Simulation summary

Crystal; Space group; Theory; Result
CsPuVSe4; P21/m; r2SCAN+rVV10; "nearest-neighbour bond length d(V–Se) 2.27 Å; nearest-neighbour bond length d(Pu–Se) 2.96 Å; nearest-neighbour bond length d(Cs–Se) 3.51 Å"
Y5Rh4Zn; P4/mmm; r²SCAN; mean atomic volume 20.4 Å^3/atom
Bi4SnS7; P21/m; r2SCAN+rVV10; heat of formation -0.44 eV per atom
Mg2PdAl; P63/mmc; r²SCAN; "Pd NQCC (absolute value) 28.5 MHz; Pd NQR frequency ν_NQR (highest line) 8.55 MHz; principal component of the electric field gradient at the aluminum site 4.50 ×10²¹ V/m²; Al-site field-gradient asymmetry parameter 0.00; Al NQCC (absolute value) 15.9 MHz; Al NQR frequency ν_NQR (highest line) 4.78 MHz"